Calculated properties

GdIrIn (P31m), Ni substitutional on Ir (next to 6 Gd and 3 In), 1 in 9 | DFT (PBEsol) | substitution energy 0.6 eV
Hf$_4$C$_3$Sb (P6$_3$/mmc), neutral C vacancy defect (site 1 of 2), 48-atom cell, from the pure elements | HSE06 hybrid DFT (remark: doubtful: it includes the strain energy of another functional's geometry) | formation energy 1.8 eV
Sr$_5$MgIn$_4$, (110) film, about 9 Å thick | HSE06 hybrid DFT | calculated band gap 0.0 eV
LaNdAl$_2$O$_2$Se$_4$ (Cm) | DFT (PBEsol) | mean distance from La to its 3 nearest neighbours 2.426 Å | mean distance from Nd to its 3 nearest neighbours 2.407 Å